DFT results

Formula & System & Theory & Remark & Result \\
\hline
a-Si$_3$N$_4$ with an areal density of 4.3 per nm² for NH$_2$ and 4.3 per nm² for NH & reaction C5HF6O2* + H2O → Hhfac + OH* at a full inhibitor layer of hexafluoroacetylacetone (enol) (bound by Hhfac + NH2* → C5HO2F6* + NH3; 1.7 per nm²), 1.16 nm² surface unit cell, gas-phase pressure of 10 Pa & transition-state theory on ωB97M-V//r2SCAN+rVV10 & r2SCAN+rVV10 missed its lab check on layers' densities and losses; its edge-sharing tetrahedra may be unusually reactive; one patch of a glass that a learned potential made; the slab has a lower form & log10 of the net rate per site in s⁻¹, ignoring competing reactions (150 °C) -12.5; log10 of the net rate per site in s⁻¹, ignoring competing reactions (250 °C) -10.1; log10 of the net rate per site in s⁻¹, ignoring competing reactions (350 °C) -8.5; log10 of the net rate per site in s⁻¹, ignoring competing reactions (450 °C) -7.3 \\
amorphous SiO$_2$ surface with an OH density of 4.1 nm⁻² & reaction C4H11O3Si* + H* → Si(nBu)(OH)3 at a full inhibitor layer of butyltrihydroxysilane (bound by Si(nBu)(OH)3 + H* → SiC4H11O2* + H2O; 2.8 per nm²), 1.45 nm² of surface per supercell & transition-state theory on r2SCAN+rVV10 & this method missed its lab check on layers' densities and losses; a higher saddle may lie on the way; one patch of a glass that a learned potential made; the saddle covers only part of the step; the slab has a lower form & log10 of the net rate per site in s⁻¹, ignoring competing reactions (150 °C) -14.2; log10 of the net rate per site in s⁻¹, ignoring competing reactions (250 °C) -7.5; log10 of the net rate per site in s⁻¹, ignoring competing reactions (350 °C) -3.0; log10 of the net rate per site in s⁻¹, ignoring competing reactions (450 °C) 0.2 \\
amorphous HfO2 with 6.7 OH per nm² & reaction OH* + tBuCOOH → O2CtBu* + H2O (tBuCOOH = pivalic acid), 1.19 nm² cell, gas at 10 Pa & transition-state theory on r2SCAN+rVV10 & this method missed its lab check on sticking probabilities; an upper limit; no saddle was found; one patch of a glass that a learned potential made; other bonds change too; with estimated vibrations & log10 of the net rate per site in s⁻¹, ignoring competing reactions (150 °C) 4.4; log10 of the net rate per site in s⁻¹, ignoring competing reactions (250 °C) 4.4; log10 of the net rate per site in s⁻¹, ignoring competing reactions (350 °C) 4.3; log10 of the net rate per site in s⁻¹, ignoring competing reactions (450 °C) 4.3 \\
amorphous Al$_2$O$_3$ surface with an OH density of 7.2 nm⁻² & reaction [C4H9O3P]H* + Ru(EtCp)2 → [C4H9O3P]Ru(EtCp)* + EtCpH (Ru(EtCp)2 = bis(ethylcyclopentadienyl)ruthenium) at a full inhibitor layer of butylphosphonic acid (bound by BuPO3H2 + OH* → PC4H10O3* + H2O; 5.4 per nm²), 1.11 nm² surface unit cell, gas-phase pressure of 10 Pa & transition-state theory on ωB97M-V//r2SCAN+rVV10 & not checked against measurements; an unconfirmed saddle; one patch of a glass that a learned potential made; the reference layer relaxed to a lower form; the separated products may be too high; the slab has a lower form; with estimated vibrations & log10 of the net rate per site in s⁻¹, ignoring competing reactions (150 °C) -38.5; log10 of the net rate per site in s⁻¹, ignoring competing reactions (250 °C) -31.6; log10 of the net rate per site in s⁻¹, ignoring competing reactions (350 °C) -26.9 \\
clean Ru(0001) & reaction Ru(dmbd)(CO)3 → C9H9O3Ru* + H* (by C-H scission; Ru(dmbd)(CO)3 = tricarbonyl(2,3-dimethylbutadiene)ruthenium) at a full inhibitor layer of acetylacetone (enol) (bound by Hacac → C5H7O2* + ½ H2; 2.5 per nm²), 1.57 nm² surface unit cell, gas-phase pressure of 10 Pa & transition-state theory on optB88-vdW//r2SCAN+rVV10 & not checked against measurements; a product has no bond to the surface, and might desorb; an unconfirmed saddle; assumes that the H is carried off; its electronic state is in doubt; with estimated vibrations & log10 of the net rate per site in s⁻¹, ignoring competing reactions (150 °C) -14.7; log10 of the net rate per site in s⁻¹, ignoring competing reactions (250 °C) -12.5; log10 of the net rate per site in s⁻¹, ignoring competing reactions (350 °C) -10.9 \\
clean Cu(111) & reaction AlEt3 → AlEt2* + Et* (AlEt3 = triethylaluminium), 0.88 nm² surface unit cell, gas-phase pressure of 10 Pa & transition-state theory on optB88-vdW//r2SCAN+rVV10 & r2SCAN+rVV10 missed its lab check on sticking probabilities; crowded by its periodic images; the product can fall back, so it assumes a further step that takes 1 s & log10 of the net rate per site in s⁻¹, ignoring competing reactions (150 °C) -1.3; log10 of the net rate per site in s⁻¹, ignoring competing reactions (250 °C) -3.6; log10 of the net rate per site in s⁻¹, ignoring competing reactions (350 °C) -5.1; log10 of the net rate per site in s⁻¹, ignoring competing reactions (450 °C) -6.2 \\
bare W(110) & reaction HfCl4 → HfCl3* + Cl* at a full inhibitor layer of 1,3-dimethylimidazol-2-ylidene (bound by IMe → C5H7N2* + ½ H2; 3.4 per nm²), 1.48 nm² cell, gas at 10 Pa & transition-state theory on r2SCAN+rVV10 & not checked against measurements; from a constrained structure, not a true saddle; the inhibitors move aside, over an unknown barrier; the product can fall back, so it assumes a further step that takes 1 s; the top may be a constrained point on the way into the layer; with estimated vibrations & log10 of the net rate per site in s⁻¹, ignoring competing reactions (150 °C) -7.8; log10 of the net rate per site in s⁻¹, ignoring competing reactions (250 °C) -9.0; log10 of the net rate per site in s⁻¹, ignoring competing reactions (350 °C) -9.8 \\
bare TiN(100) slab & reaction Ru(chd)(CO)3 → RuC9H8O3* (in which its C bonds to the surface's N; Ru(chd)(CO)3 = tricarbonyl(1,3-cyclohexadiene)ruthenium), 1.16 nm² surface unit cell, gas-phase pressure of 10 Pa & transition-state theory on optB88-vdW//r2SCAN+rVV10 & r2SCAN+rVV10 missed its lab check on sticking probabilities; a structure isn't fully relaxed; the product can fall back, so it assumes a further step that takes 1 s; with estimated vibrations & log10 of the net rate per site in s⁻¹, ignoring competing reactions (150 °C) -1.0; log10 of the net rate per site in s⁻¹, ignoring competing reactions (250 °C) -3.7; log10 of the net rate per site in s⁻¹, ignoring competing reactions (350 °C) -5.5; log10 of the net rate per site in s⁻¹, ignoring competing reactions (450 °C) -6.8 \\
clean Mo(110) & reaction Si(nPr)(OMe)3 → SiC5H13O2* + CH2O* + H* (in which further bonds part too; Si(nPr)(OMe)3 = trimethoxy(propyl)silane), 1.12 nm² surface unit cell, gas-phase pressure of 10 Pa & transition-state theory on rev-vdW-DF2//r2SCAN+rVV10 & this method missed its lab check on sticking probabilities; other bonds change too; the adsorbed molecule has a nearly broken bond; with estimated vibrations & log10 of the net rate per site in s⁻¹, ignoring competing reactions (150 °C) 4.3; log10 of the net rate per site in s⁻¹, ignoring competing reactions (250 °C) 4.3; log10 of the net rate per site in s⁻¹, ignoring competing reactions (350 °C) 4.2; log10 of the net rate per site in s⁻¹, ignoring competing reactions (450 °C) 4.2 \\